DFT results

Within r2SCAN+U, Ti2O3 in #9 is found to have an electrons per atom (filled shells, Ti 3d) of 2.1, a band centre from the valence band top (filled shells, Ti 3d) of -3.61 eV, an electrons per atom (filled shells, O 2p) of 5.0 and a band centre from the valence band top (filled shells, O 2p) of -5.24 eV.
Within r2SCAN+rVV10, C18H10Cl8CuF4N2S2 in P-1 is found to have an energy above hull of 282 meV/atom, a cohesive energy of 4.62 eV/atom and a density of 1.97 g/cm³.
TaZn3 in Pm-3m was studied in r2SCAN meta-GGA, where its volume equals 14.7 Å³/atom.
Bi6ZnO8(SO4)2 in C2 was studied in r2SCAN shifted to the HSE06 gap + spin-orbit coupling, where its refractive index at 589 nm (at 6° from a) equals 2.09, its refractive index at 589 nm (along b) equals 2.18 and its refractive index at 589 nm (nearly perpendicular to the ab plane) equals 2.24.
Sr2InBi2 in #36 was studied in r2SCAN+rVV10, where its energy of formation equals -0.79 eV/atom.
Within r2SCAN meta-GGA, Tl2U3O8(TeO3)2 in #2 is found to have a nearest neighbours (U–O) of 1.81 Å, a nearest neighbours (Te–O) of 1.87 Å and a nearest neighbours (Tl–O) of 2.86 Å.
YFe2Si2B in P4/mmm was studied in r2SCAN meta-GGA, where its absorption of a small sphere in water (400 to 700 nm) equals 14 μm²/μm³ and its absorption of a small sphere in water (700 to 1350 nm) equals 5.7 μm²/μm³.
Within r2SCAN+U, TmNiO3 in #14 (remark: 4f moments left out) is found to have a log moment slope with log volume of 1.12 and a hydrostatic bulk modulus of 202 GPa.
Within r2SCAN meta-GGA, Mo2Fe3Co in #194 is found to have a field gradient Vzz (Mo) of -2.21 ×10²¹ V/m², a field gradient's asymmetry (Mo) of 0.00, a quadrupole coupling size (Mo) of 1.18 MHz, a highest NQR line (Mo) of 0.353 MHz, a field gradient Vzz (Fe) of -3.19 ×10²¹ V/m² and a field gradient's asymmetry (Fe) of 0.26.
Within r2SCAN+rVV10, C3H5F5O2S in #14 is found to have a field gradient Vzz (S) of -11.5 ×10²¹ V/m², a field gradient's asymmetry (S) of 0.04, a quadrupole coupling size (S) of 19.3 MHz and a highest NQR line (S) of 9.64 MHz.
InCrSe3 in #36 was studied in r2SCAN+rVV10 shifted to the HSE06 gap, where its refractive index at 589 nm (along a) equals 4.13, its refractive index at 589 nm (along b) equals 3.85 and its refractive index at 589 nm (along c) equals 4.08.
NaMn3I8 in #166 was studied in r2SCAN+U+rVV10, where its field gradient Vzz (Na) equals 0.03 ×10²¹ V/m², its field gradient Vzz (Mn) equals 0.93 ×10²¹ V/m², its field gradient's asymmetry (Mn) equals 0.62, its quadrupole coupling size (Mn) equals 7.45 MHz and its highest NQR line (Mn) equals 2.10 MHz.
Mg6Bi3Sb in #36 was studied in r2SCAN+rVV10, where its distance to the next valence band equals 0.05 eV.
Within r2SCAN+U shifted to the HSE06 gap, TlCrF4 in #15 is found to have a refractive index at long wavelengths of 1.75, an electronic permittivity of 3.07, a refractive index at 589 nm of 1.78, a birefringence at long wavelengths of 0.014, a birefringence at 589 nm of 0.018 and a Abbe number of 38.
Within r2SCAN meta-GGA, Ag7Zr6F31 in #148 is found to have an elastic constant (C11) of 142 GPa, an elastic constant (C12) of 80.8 GPa, an elastic constant (C13) of 63.5 GPa, an elastic constant (C33) of 114 GPa, an elastic constant (C44) of 23.7 GPa and an elastic constant (C14) of -0.9 GPa.
MgHf3N4 in Pm-3m was studied in r2SCAN meta-GGA, where its wavelength (dip in reflectance) equals 420 nm and its reflectance (dip in reflectance) equals 2 %.
Within r2SCAN+rVV10, Cs2MnSiSe4 in #70 is found to have a mean Bader charge (Cs) of 0.82 e, a mean Bader charge (Mn) of 1.05 e, a mean Bader charge (Si) of 2.20 e and a mean Bader charge (Se) of -1.22 e.
Within r2SCAN + spin-orbit coupling, Sr6N3H2I in #164 is found to have a r2SCAN gap with the coupling of 2.21 eV.
Within r2SCAN+rVV10, NaLaCdTe3 in #63 is found to have a mean Bader basin volume (Na) of 11.5 Å³, a mean Bader basin volume (La) of 23.4 Å³, a mean Bader basin volume (Cd) of 22.6 Å³ and a mean Bader basin volume (Te) of 48.0 Å³.
Within r2SCAN+rVV10, BaAg2SiTe2Se2 in C2 is found to have a field gradient Vzz (Si) of 0.72 ×10²¹ V/m², a field gradient's asymmetry (Si) of 0.60, a field gradient Vzz (Te) of 38.4 ×10²¹ V/m², a field gradient's asymmetry (Te) of 0.79, a field gradient Vzz (Se) of 24.5 ×10²¹ V/m² and a field gradient's asymmetry (Se) of 0.66.
Within r2SCAN meta-GGA, Zr10CuSn7 in #162 is found to have an interband ε2 (0.5 eV) of 59, an interband ε2 (0.75 eV) of 32, an interband ε2 (1 eV) of 26, an interband ε2 (1.25 eV) of 22, an interband ε2 (1.5 eV) of 19 and an interband ε2 (2 eV) of 18.
Mg3Hg2Se5 in #119 was studied in r2SCAN + spin-orbit coupling, where its valence split off energy equals 0.23 eV, its valence spin splitting equals 5 meV, its valence spin splitting coefficient α equals 0.27 eV Å and its conduction spin splitting equals 0.00 meV.
Na2WO2F4 in #60 was studied in r2SCAN meta-GGA, where its elastic constant (C11) equals 55.5 GPa, its elastic constant (C12) equals 33.3 GPa, its elastic constant (C13) equals 31.1 GPa, its elastic constant (C22) equals 62.1 GPa, its elastic constant (C23) equals 29.3 GPa and its elastic constant (C33) equals 61.9 GPa.
La4Ir2Pd in #12 was studied in r2SCAN meta-GGA, where its electrons per atom (filled shells, La 5d) equals 2.1, its band centre from the Fermi level (filled shells, La 5d) equals -2.31 eV, its electrons per atom (filled shells, La 4f) equals 0.2, its band centre from the Fermi level (filled shells, La 4f) equals -2.39 eV, its electrons per atom (filled shells, Ir 5d) equals 8.0 and its band centre from the Fermi level (filled shells, Ir 5d) equals -2.73 eV.
TaVFe in #74 was studied in r2SCAN meta-GGA, where its energy of formation equals -0.12 eV/atom.
Within r2SCAN+rVV10, Y2ScZrBi4 in #10 is found to have a mean interband ε2 from 800 to 2500 nm of 11.
Within r2SCAN+rVV10, Ba2CaAl2As4 in #12 is found to have a shear modulus of 29.1 GPa, a Young's modulus of 72.6 GPa, a Poisson ratio of 0.25, a density of 4.62 g/cm³, a hydrostatic bulk modulus of 47.1 GPa and a universal anisotropy index of 0.25.
HfGeVO6 in #102 was studied in r2SCAN+U, where its bulk modulus equals 236 GPa.
Within r2SCAN meta-GGA, Hf3Zr3Sn2 in #47 is found to have an electrons per atom (filled shells, Sn 5p) of 3.1 and a band centre from the Fermi level (filled shells, Sn 5p) of -3.21 eV.
Within r2SCAN meta-GGA, ZrNiSb in Pnma is found to have a mean Bader basin volume (Zr) of 15.3 Å³, a mean Bader basin volume (Ni) of 14.7 Å³ and a mean Bader basin volume (Sb) of 23.4 Å³.
Within r2SCAN+rVV10, CsCuRhBr6 in #5 is found to have a net moment of 0.11 μB/atom.
Within r2SCAN meta-GGA, KPt5Ge2 in #71 is found to have a resistivity times mean free path along worst axis of 24.5 ×10⁻¹⁶ Ω m².